First-principles data

DD-PBE0 on HSE06 geometries gives Sn(P) in 3C-GaP (charge +1, spin 1, about C3v symmetry, nucleus: P with 4 Ga at 2.35 to 2.36 Å, 7.72 Å from the atom with the most spin, mean of 6 alike) (remark: the ground state is unsure; the isotropic part lacks core polarization) an A_iso(³¹P) of 5.72 MHz and an axial hyperfine parameter b of phosphorus-31 (with A∥ = a + 2b) of 4.83 MHz.